{"compound": "Pb3ZrTi2O9", "space_group": "Pmm2", "system": "neutral Pb vacancy (site 2 of 2), 30-atom cell, from the pure elements", "method": "DFT (PBE)", "formation energy E_f [eV]": 3.75}
{"compound": "Si-XII", "system": "neutral single vacancy (V(Si)) (site 1 of 2), in-plane strain: -1% biaxial, plane: (0001), cell size: 32 atoms, μ_i = μ_i(pure element)", "method": "DFT (PBEsol)", "formation energy E_f [eV]": 2.31}
{"compound": "beta-Zn2BaAs2", "space_group": "I4/mmm", "system": "neutral zinc vacancy (V(Zn)), relative to the pure elements, supercell of 25 atoms", "method": "PET-OMat-S (machine-learned potential)", "formation energy E_f [eV]": 1.24}
{"compound": "tetragonal TiZrN2", "space_group": "P4/mmm", "system": "neutral nitrogen vacancy (V(N)) (next to 2 Ti and 4 Zr), relative to the pure elements, supercell of 32 atoms", "method": "DFT (LDA)", "formation energy E_f [eV]": 3.84}
{"compound": "ZrHf2S3Se3", "system": "neutral sulfur antisite on the selenium site (S(Se)) (next to 1 Hf and 2 Zr) in a sheet, relative to the pure elements, supercell of 27 atoms", "method": "DFT (PBEsol)", "formation energy E_f [eV]": -0.39}
{"compound": "cubic WO3", "space_group": "Pm-3m", "system": "neutral oxygen vacancy (V(O)), 32-atom host supercell, O-rich regime", "method": "revPBE", "remark": "doubtful: it includes the strain energy of another functional's geometry", "formation energy E_f [eV]": 3.07}
{"compound": "orthorhombic TaTiSi4", "space_group": "Amm2", "system": "neutral tantalum antisite on the silicon site (Ta(Si)) (site 3 of 4), relative to the pure elements, supercell of 30 atoms", "method": "DFT (PBEsol)", "formation energy E_f [eV]": 1.46}
{"compound": "tetragonal Ge5SiN8", "space_group": "I-4", "system": "neutral oxygen at an interstitial site (O(i)), relative to the pure elements, supercell of 28 atoms", "method": "DFT (LDA)", "remark": "doubtful: it includes the strain energy of another functional's geometry", "formation energy E_f [eV]": 0.43}
{"compound": "triclinic AlIn6As7", "space_group": "P1", "system": "neutral arsenic vacancy (V(As)) (site 5 of 7), relative to the pure elements, supercell of 28 atoms", "method": "DFT (PBEsol)", "formation energy E_f [eV]": 2.32}
{"compound": "trigonal Ti3LiSe6", "space_group": "P-3m1", "system": "neutral titanium vacancy (V(Ti)) (site 1 of 2), relative to the pure elements, supercell of 30 atoms", "method": "PET-OMAD-S (machine-learned potential)", "remark": "doubtful: it includes the strain energy of another functional's geometry", "formation energy E_f [eV]": 4.59}
{"compound": "CuAu-I AlGaAs2", "system": "neutral arsenic vacancy (V(As)), relative to the pure elements, supercell of 32 atoms", "method": "DFT (PBE)", "formation energy E_f [eV]": 3.61}
{"compound": "hexagonal SrLi4", "space_group": "P63/mmc", "system": "neutral lithium vacancy (V(Li)) (next to 12 Li), 30-atom host supercell, Li-rich regime", "method": "MACE-MPA-0 (machine-learned potential)", "formation energy E_f [eV]": 0.33}
{"compound": "orthorhombic PdPtSi2", "space_group": "Pmc21", "system": "neutral platinum vacancy (V(Pt)), biaxial ε_∥ = -2%, (001) plane in the ordered lattice's basis, cell size 32 atoms, μ_i at pure-element values", "method": "PET-MAD-S 1.6 (machine-learned potential)", "formation energy E_f [eV]": 1.99}
{"compound": "rhombohedral Ge2Si3", "space_group": "R-3m", "system": "neutral hydrogen at an interstitial site (H(i)), 30-atom host supercell, Si-rich regime", "method": "DFT (PBEsol)", "formation energy E_f [eV]": 1.30}
{"compound": "LiSbSe2", "space_group": "R-3m", "system": "neutral Sb vacancy, 28-atom cell, from the pure elements", "method": "PET-OMAD-S (machine-learned potential)", "formation energy E_f [eV]": 1.70}
{"compound": "orthorhombic NiFeB2", "space_group": "Amm2", "system": "neutral boron vacancy (V(B)) (site 1 of 2), relative to the pure elements, supercell of 24 atoms", "method": "PET-OMat-S (machine-learned potential)", "formation energy E_f [eV]": 0.95}